Computed values

## Cr2WMoN4 [Cm, No. 8], biaxially strained by +2.4% in the (100) plane
PET-OMat-S (machine-learned potential) results
energy relative to the unstrained cell: 15.26 meV/atom
mean in-plane stress, positive in tension: 10.00 GPa